PBE0-D3(BJ)//ωB97X-D3(BJ) predicts that gaseous ZrCl3(NiPr2) (name: trichloro(diisopropylamido)zirconium) (remark: not checked against measurements) has an IE_v of 8.62 eV, a first adiabatic ionization energy of 8.09 eV, a vertical electron affinity of 0.44 eV, an adiabatic electron affinity EA_ad of 1.00 eV and a first VDE of the corresponding monoanion of 1.57 eV.

r2SCAN predicts that an O atom (bonded to 3 Ga; 3.65 Å from the defect) at an O vacancy holding two H (charge +2; as one H on metal and a hydroxyl; the missing O was bonded to 3 Ga; nearest metals Ga at 1.6 Å, Ga at 2.6 Å, Ga at 3.0 Å, Ga at 3.3 Å and Ga at 3.3 Å) in a-GaZnO (Ga:Zn = 5:1) (remark: such values missed their lab check; a learned potential made the glass) has a NQCC C_Q for ¹⁷O of 5.15 MHz and an asymmetry parameter of the nuclear quadrupole interaction of 0.56.

RPBE//rev-vdW-DF2 gives the reaction RuCp2* → Ru(Cp)* + (Cp)* on Al-terminated RuAl(100) precovered with 6.2 CH3 per nm² (periodic surface cell of 1.61 square nanometres) (remark: the saddle has no imaginary mode on a rigid slab; a lower path may have been missed; DFT didn't follow the whole path; the reactant is unbound in this method, so this means little) an activation energy from the adsorbed reactant of 2.60 eV.

r²SCAN with a full core hole predicts that an O atom (neighbours Ga at 1.91 Å (which has 4 O), Ga at 1.98 Å (4 O), Zn at 2.03 Å (4 O), In at 2.29 Å (5 O); 3.05 Å from the defect) at an O vacancy (charge +2; the missing O was bonded to 2 In and 2 Zn; nearest metals Zn at 2.2 Å, Zn at 2.2 Å, Ga at 2.7 Å, In at 2.8 Å and In at 2.9 Å) in amorphous 1:1:4 indium-gallium-zinc oxide (broadening = 1 eV, energy calibrated to expt. ZnO peak) (remark: not checked against measurements; a learned potential made the glass) has an absolute height of the 1st of 3 peaks in the oxygen K-edge absorption spectrum of 1.11 Mb, an O K-edge absorption cross section at the 2nd of 3 peaks of 0.74 Mb and an absolute height of the 3rd of 3 oxygen K-edge absorption peaks of 0.72 Mb.

LAK on r²SCAN geometries predicts that a Zn atom (bonded to 5 O; 3.54 Å from the defect) at an O vacancy holding one H (charge -1; as H on metal; the missing O was bonded to 1 Ga and 2 Zn; nearest metals Zn at 1.3 Å, Zn at 2.0 Å, Ga at 2.7 Å, Ga at 3.2 Å and Ga at 3.4 Å) in a-GaZnO (Ga:Zn = 1:2) (remark: such values missed their lab check; a learned potential made the glass; metals trap two of the electrons, and in HSE06 such forms are almost never as stable as charge +1) has a C_Q(⁶⁷Zn) of -20.6 MHz.

HSE06 + one-dimensional multiphonon theory gives a Ru atom occupying a Ti lattice site (Ru(Ti)) in antiferrodistortive strontium titanate (spin state with total moment 2 μB for defect charge +2 and 3 μB for defect charge +1) (remark: the carrier changes its orbital on the way; depends on the cell's size; may include a distortion of the host itself; from an extrapolated curve; such values missed their lab check badly, and real capture can be far faster) a direct multiphonon hole capture cross-section at 300 K, charge state +1 of 7.6e-17 cm², a direct multiphonon hole capture cross-section at 150 K, charge state +1 of 8.7e-17 cm², a direct multiphonon hole capture cross-section at 450 K, charge state +1 of 7.2e-17 cm², a direct multiphonon hole capture coefficient at 300 K for the defect in charge state +1 of 5e-10 cm³/s and a thermal activation energy of σp near 300 K, hole capture by the defect in charge state +1 of 0.00 eV.

r²SCAN+rVV10//rev-vdW-DF2 gives the decomposition of Al(CH3)2Cl* to Al(CH3)2* + Cl* over Al/Co-terminated CoAl(110) in the presence of coadsorbed CH3 (6.6 nm⁻²) (periodic surface cell of 0.91 square nanometres) (remark: this method puts whole depositions too far uphill; the layer rearranges into a higher form than its reference, and a lower one may exist; an adsorbed state may be short-lived; the slab's lower magnetic state isn't used) a reaction energy E_rxn, non-interacting separate adsorbates of 0.35 eV.

DD-PBE0 on HSE06 geometries gives a Mn atom occupying a Ga lattice site (Mn(Ga)) in gallium nitride (charge +1, spin 3/2, about Cs symmetry, nucleus: Ga with 4 N at 1.93 to 2.02 Å, 3.18 Å from the atom with the most spin) (remark: the isotropic part lacks core polarization) an A_iso(⁶⁹Ga) of 19.2 MHz and an axial hyperfine coupling constant b of ⁶⁹Ga (with A∥ = a + 2b) of 1.08 MHz.

r2SCAN predicts that Ag_i in amorphous ZrB2 (initial guess: largest voids, structure relaxed, mean across sites) (remark: not checked against measurements; a learned potential made the glass) has a dissolution energy relative to bulk Ag of 1.27 eV.

r²SCAN+rVV10//rev-vdW-DF2 gives the reaction Ir(MeCp)(cod)* → Ir(cyclo[CCH2CH2CHCHCH2CH2CH])(MeCp)* + H* on Ir(111) precovered with 5.6 CO per nm² (1.61 nm² cell, cod: 1,5-cyclooctadiene) (remark: the same calculation in rev-vdW-DF2 missed its lab check on clean surfaces' barriers; any barrier to entering the layer is left out) a transition-state energy relative to the gas-phase reactant of -0.91 eV.

rev-vdW-DF2 gives rhodium cyclo[CCH2CH2CHCHCH2CH2CH] fragment on Rh(211) with a 15.0 O/nm² precoverage (periodic surface cell of 1.07 square nanometres) (remark: the surface itself rearranges; the search may have missed a lower arrangement of the layer) a q_ads (Bader) of 0.87 e, a change in work function due to adsorption of -1.74 eV and a top harmonic vibrational frequency of the adsorbed species of 3035 cm-1.

r²SCAN-D4/SMD//B3LYP-D4 gives Si–Si bond rupture in aqueous medium with HF2⁻ as the etching species (silicon represented by the cluster SiH2(SiH3)–SiH3) (2 additional explicit water molecules, 1 M etchant, associative mechanism) (remark: this method missed its lab check; the change with temperature is unreliable) a log10 of the Eyring rate constant per bond (s⁻¹) at 80 °C and 1 M etchant of -2.9.